Q: What does MACE-MPA-0 (machine-learned potential) give for a neutral Sc-on-Y antisite (site 2 of 4) in Y5Sc3 (space group P4mm) (32-atom cell, Y-rich)?
A: The E_form is -0.08 eV.

Q: What does r2SCAN+D3(BJ) give for neutral H at an interstitial site (H_i) in α-SrGeP2O8 (48-atom supercell, referenced to the pure elements)?
A: The E_form is 2.35 eV.